First-principles data

EuMn4Al8 (I4/mmm) was studied in DFT (r2SCAN), where its resistivity × MFP, worst axis equals 19.6 ×10⁻¹⁶ Ω m² and its transport spin polarization equals 28 %.
Within DFT (r2SCAN), TiNi₆Zn₅ (P2/m, monoclinic) is found to have a resistivity × MFP, worst axis of 26.9 ×10⁻¹⁶ Ω m².